Simulation summary

Ga$_{4}$CdO$_{7}$ [C2/c, #15], Si-on-Ga substitution (SiGa) (site 2 of 2), 1-in-8 replacement by r2SCAN+rVV10 -> theoretical largest energy gap near the Fermi level 2.691 eV, theoretical HOMO-LUMO gap 0.000 eV